Simulation summary

r2SCAN run on SrSnTa2O7 (I-4m2) finished: field gradient Vzz (Ta) = -6.91 ×10²¹ V/m², field gradient's asymmetry (Ta) = 0.43, quadrupole coupling size (Ta) = 530 MHz, highest NQR line (Ta) = 111 MHz
r2SCAN run on rhombohedral rubidium potassium fluoride Rb4KF6 (No. 167) finished: states at the Fermi level = 1.07 per eV per atom
r2SCAN run on TaNb2Ga2 (P4/mbm) finished: electrons per atom (filled shells, Ta 5d) = 3.9, band centre from the Fermi level (filled shells, Ta 5d) = -1.76 eV, electrons per atom (filled shells, Nb 4d) = 4.3, band centre from the Fermi level (filled shells, Nb 4d) = -2.01 eV, electrons per atom (filled shells, Ga 4s) = 1.0, band centre from the Fermi level (filled shells, Ga 4s) = -7.24 eV
r2SCAN run on hexagonal intermetallic Mg14ZrZn (No. 187) finished: shear modulus = 22.7 GPa, Young's modulus = 58.3 GPa, Poisson ratio = 0.28, density = 2.36 g/cm³, hydrostatic bulk modulus = 44.6 GPa, universal anisotropy index = 0.46
r2SCAN run on hexagonal lanthanum platinum phosphide LaPtP (No. 194) finished: interband ε2 (3 eV) = 10, interband ε2 (5 eV) = 6.9
r2SCAN run on orthorhombic intermetallic SrYAl6 (No. 25) finished: colour CIELAB (L*) = 84, colour CIELAB (a*) = 0.00, colour CIELAB (b*) = 1, colour CIELAB (C*) = 1
r2SCAN+rVV10 run on monoclinic cesium silver yttrium bromide CsAgYBr6 (No. 5) finished: electron mass (along b) = 8.2 m_e, electron mass (at 2° from the normal to the bc plane) = 20 m_e, electron mass (at 2° from c) = 28 m_e
r2SCAN run on monoclinic intermetallic W2Co3Ir3 (No. 6) finished: largest spin moment within a sphere = 1.49 μB
r2SCAN+rVV10 run on AgCuPSe4 (I-4) finished: reflectance (450 nm) = 21 %, reflectance (550 nm) = 27 %, reflectance (633 nm) = 20 %, reflectance (650 nm) = 20 %
r2SCAN+rVV10 run on triclinic C14H12Cl2F3NO5 (No. 1) finished: electrons per atom (filled shells, C 2p) = 2.5, band centre from the valence band top (filled shells, C 2p) = -5.12 eV, electrons per atom (filled shells, H 1s) = 0.7, band centre from the valence band top (filled shells, H 1s) = -5.36 eV, electrons per atom (filled shells, O 2p) = 4.5, band centre from the valence band top (filled shells, O 2p) = -3.54 eV
r2SCAN run on tetragonal intermetallic Sc3Rh2Ga (No. 123) finished: absorption of a small sphere in water (400 to 700 nm) = 19 μm²/μm³, absorption of a small sphere in water (700 to 1350 nm) = 5.7 μm²/μm³
r2SCAN+rVV10 run on orthorhombic EuBrCl (No. 62) finished: mean Bader charge (Eu) = 1.57 e, mean Bader charge (Br) = -0.77 e, mean Bader charge (Cl) = -0.80 e
r2SCAN run on rhombohedral intermetallic RhPt8Ga6 (No. 148) finished: width of hyperbolic range = 0.00 eV, mean interband ε2 from 800 to 2500 nm = 33
r2SCAN run on Ir2ZnSn2 (Immm) finished: formation energy = -0.20 eV per atom
r2SCAN run on tetragonal intermetallic ScPd2Au (No. 123) finished: interband ε2 (3 eV) = 15, interband ε2 (5 eV) = 6.5
r2SCAN run on monoclinic intermetallic Mg3In2Ga2 (No. 12) finished: unscreened plasma energy of free electrons = 6.69 eV, least unscreened plasma energy over polarisations = 5.01 eV, lowest plasmon = 12.01 eV, plasmonic quality −ε1/ε2 at 633 nm = 1.5, sunlight absorbed by an opaque piece = 16 %, daylight through a 10 nm film = 13 %